DFT results

[SevenNet-l3i5 (machine-learned potential)] monoclinic GaAlAsSb (space group Pm): formation enthalpy = -0.27 eV per atom